{"formula": "amorphous Cu₅₀Ta₅₀ with one Cu atom replaced by K", "case": "average over sites", "xc": "RPBE on r2SCAN geometries", "remark": "the same calculation in r2SCAN missed its lab check; a learned potential made the glass; some hops differ from the host atom's; only 1 site gave a value; sites were chosen for an easy hop of the host's atom", "activation energy of the vacancy hop relative to that of Cu itself (difference in barriers minus vacancy binding) [eV]": -0.71}